{"formula": "Ca3Ni2As4", "sg": "C2/m", "xc": "DFT (r2SCAN)", "450 nm reflectance [%]": 41, "550 nm reflectance [%]": 44, "633 nm reflectance [%]": 47, "650 nm reflectance [%]": 47}